Computed values

Sr2MgSbO6 [R-3] | r²SCAN | principal component of the electric field gradient at the oxygen site: 4.59 ×10²¹ V/m² | asymmetry parameter of the electric field gradient at O: 0.11 | magnitude of CQ(O): 2.84 MHz | maximum oxygen nuclear quadrupole resonance (NQR) frequency: 0.851 MHz
TiFe2Ni [P4/mmm] | r²SCAN | principal component of the electric field gradient at the titanium site: -0.70 ×10²¹ V/m² | asymmetry parameter of the electric field gradient at Ti: 0.00 | magnitude of CQ(Ti): 4.19 MHz | maximum titanium nuclear quadrupole resonance (NQR) frequency: 0.899 MHz | principal component of the electric field gradient at the iron site: -3.00 ×10²¹ V/m² | asymmetry parameter of the electric field gradient at Fe: 0.49
La3RuGe2 [Pnma] | r²SCAN | principal component of the electric field gradient at the ruthenium site: 17.4 ×10²¹ V/m² | asymmetry parameter of the electric field gradient at Ru: 0.29 | magnitude of CQ(Ru): 193 MHz | maximum ruthenium nuclear quadrupole resonance (NQR) frequency: 57.0 MHz
FrRbAg2Po2 [P-3m1] | r2SCAN+rVV10 | principal component of the electric field gradient at the silver site: 14.7 ×10²¹ V/m² | asymmetry parameter of the electric field gradient at Ag: 0.00 | principal component of the electric field gradient at the polonium site: -54.6 ×10²¹ V/m² | asymmetry parameter of the electric field gradient at Po: 0.00
ZnAlCr4S8 [F-43m] | r²SCAN | principal component of the electric field gradient at the zinc site: 0.00 ×10²¹ V/m² | principal component of the electric field gradient at the aluminum site: 0.00 ×10²¹ V/m² | principal component of the electric field gradient at the chromium site: -0.61 ×10²¹ V/m² | asymmetry parameter of the electric field gradient at Cr: 0.00 | magnitude of CQ(Cr): 2.21 MHz | maximum chromium nuclear quadrupole resonance (NQR) frequency: 1.11 MHz
VCrP [P-62m] | r²SCAN | principal component of the electric field gradient at the vanadium site: 2.79 ×10²¹ V/m² | asymmetry parameter of the electric field gradient at V: 0.78 | magnitude of CQ(V): 3.50 MHz | maximum vanadium nuclear quadrupole resonance (NQR) frequency: 0.702 MHz | principal component of the electric field gradient at the chromium site: 2.87 ×10²¹ V/m² | asymmetry parameter of the electric field gradient at Cr: 0.18
Ba2GdPaO6 [Fm-3m] | r²SCAN | principal component of the electric field gradient at the barium site: 0.00 ×10²¹ V/m² | principal component of the electric field gradient at the gadolinium site: 0.00 ×10²¹ V/m² | principal component of the electric field gradient at the protactinium site: 0.00 ×10²¹ V/m² | principal component of the electric field gradient at the oxygen site: -2.90 ×10²¹ V/m² | asymmetry parameter of the electric field gradient at O: 0.00 | magnitude of CQ(O): 1.80 MHz
Y2Au3Si [Pmm2] | r²SCAN | principal component of the electric field gradient at the silicon site: 3.07 ×10²¹ V/m² | asymmetry parameter of the electric field gradient at Si: 0.31
Sr2Ni2Zn [C2/c] | r²SCAN | principal component of the electric field gradient at the strontium site: 5.59 ×10²¹ V/m² | asymmetry parameter of the electric field gradient at Sr: 0.73 | magnitude of CQ(Sr): 41.2 MHz | maximum strontium nuclear quadrupole resonance (NQR) frequency: 6.56 MHz | principal component of the electric field gradient at the nickel site: 2.26 ×10²¹ V/m² | asymmetry parameter of the electric field gradient at Ni: 0.60
SrCuAu2 [R-3m] | r²SCAN | principal component of the electric field gradient at the strontium site: -4.22 ×10²¹ V/m² | asymmetry parameter of the electric field gradient at Sr: 0.00 | magnitude of CQ(Sr): 31.1 MHz | maximum strontium nuclear quadrupole resonance (NQR) frequency: 5.19 MHz | principal component of the electric field gradient at the copper site: 3.48 ×10²¹ V/m² | asymmetry parameter of the electric field gradient at Cu: 0.00
CaGa2Br8 [C2/m] | r2SCAN+rVV10 | principal component of the electric field gradient at the calcium site: -0.97 ×10²¹ V/m² | asymmetry parameter of the electric field gradient at Ca: 0.41 | magnitude of CQ(Ca): 0.960 MHz | maximum calcium nuclear quadrupole resonance (NQR) frequency: 0.202 MHz | principal component of the electric field gradient at the gallium site: -3.77 ×10²¹ V/m² | asymmetry parameter of the electric field gradient at Ga: 0.31
CeP2O7 [P212121] | r²SCAN | principal component of the electric field gradient at the cerium site: -5.72 ×10²¹ V/m² | asymmetry parameter of the electric field gradient at Ce: 0.46